Calculated properties

Q: What does rev-vdW-DF2 give for an ordered monolayer of the silanetriol C4H12O3Si (O-H* + R-Si(OH)3 → O-Si(OH)2R* + H2O, R = butyl) on (0001)-oriented α-Al2O3 with a hydroxylated surface (15.3 bridging OH sites/nm²) (3.41 molecules per nm², 2 per cell) (remark: this kind of calculation missed its lab check; the silanes aren't cross-linked)?
A: The monolayer thickness (from the uncoated surface's top atom to the molecules', not counting H) is 6.5 Å.